Computed values

r²SCAN-L run on trigonal ordered Hf1.5Zr0.5CTe (No. 156), neutral zirconium monovacancy (V_Zr), supercell of 32 atoms finished: DOS within ~0.4 eV of E_F = 0.281 states/eV per atom
optPBE-vdW run on BaHf4S8 (R-3m), Cl substituting for S (site 2 of 2), 1 in 16 finished: DOS within ~0.4 eV of E_F = 0.376 states/eV per atom
MS0 run on Au3InSnBi (R3) finished: DOS within ~0.4 eV of E_F = 0.406 states/eV per atom
MS-PBEl run on tetragonal ordered Ta0.5Nb0.5Sn2 (No. 140), neutral tin monovacancy (V_Sn), supercell of 24 atoms finished: DOS within ~0.4 eV of E_F = 0.591 states/eV per atom
GGA-PBEsol run on orthorhombic ZrIrP (No. 62) finished: DOS within ~0.4 eV of E_F = 0.245 states/eV per atom, G_VRH = 117.4 GPa, E_Hill = 302.7 GPa, ν_H = 0.289, aggregate compressional wave velocity V_P = 5.858 km s⁻¹, transverse wave speed c_T in a polycrystalline solid = 3.191 km s⁻¹
r²SCAN run on tetragonal GdCoC (No. 131), nitrogen atom occupying a carbon lattice site (N_C), 1 out of 8 finished: DOS within ~0.4 eV of E_F = 0.491 states/eV per atom, spin polarization around the Fermi energy = -26.14 %, net spin magnetization integrated over the cell = 64.02 Bohr magnetons, maximum site-projected spin moment = 6.955 Bohr magnetons
r²SCAN+D4 run on AgCu8In3 (P3m1) finished: DOS within ~0.4 eV of E_F = 0.297 states/eV per atom
r²SCAN run on monoclinic Fe5Co3B8 (No. 8) finished: DOS within ~0.4 eV of E_F = 0.541 states/eV per atom, spin polarization around the Fermi energy = -35.29 %, maximum site-projected spin moment = 2.102 Bohr magnetons
LDA run on monoclinic TiSn3S4Te4 (No. 12), neutral tellurium self-interstitial (Te_i), supercell of 36 atoms finished: DOS within ~0.4 eV of E_F = 0.429 states/eV per atom
vdW-DF-cx run on trigonal Mg3Y3Ir2Zn (No. 157), lanthanum atom occupying an yttrium lattice site (La_Y), 1 out of 9 finished: DOS within ~0.4 eV of E_F = 0.638 states/eV per atom
OFR2 run on Ba5Sr4 (I4/mmm) finished: DOS within ~0.4 eV of E_F = 1.514 states/eV per atom
rVV10 run on monoclinic ordered Pd3Te0.5Se3.5 (No. 8) finished: DOS within ~0.4 eV of E_F = 0.480 states/eV per atom, enthalpy of mixing ΔH_mix from the R-3m end members Pd3Te4 and Pd3Se4 = 4.304 meV atom⁻¹
GGA-PBEsol run on orthorhombic La2AlSi (No. 38) finished: DOS within ~0.4 eV of E_F = 0.884 states/eV per atom
GGA-PBEsol run on hexagonal Pt2Si3 (No. 194), tungsten atom occupying a silicon lattice site (W_Si) (4-fold site), 1 out of 18 finished: DOS within ~0.4 eV of E_F = 0.329 states/eV per atom
r²SCAN run on tetragonal ordered TiPdAuIn0.5Al0.5 (No. 115), neutral gold antisite on the indium site (Au_In), supercell of 32 atoms finished: DOS within ~0.4 eV of E_F = 0.590 states/eV per atom
r²SCAN+SOC run on tetragonal HfRh2Ga (No. 123), neutral nitrogen at an interstitial site (N_i), supercell of 32 atoms finished: DOS within ~0.4 eV of E_F = 0.380 states/eV per atom